First-principles data

When Pb2MnV6O18 (space group No. 146) is calculated with r2SCAN meta-GGA, the net magnetization is 0.2 Bohr magnetons per atom.
We ran DFT (PBE) on Li4RuIrO6 (space group C2) (+1.6% biaxial strain in the (010) plane) and found that its net magnetization is 0.2 Bohr magnetons per atom.
When Hf2NbTiO8 (space group No. 111) is calculated with DFT (PBE), the net magnetization is 0.1 Bohr magnetons per atom.
When MnCoPtNi (space group No. 74) ((001)-plane biaxial strain: -3%) is calculated with WC, the net magnetization is 1.1 Bohr magnetons per atom.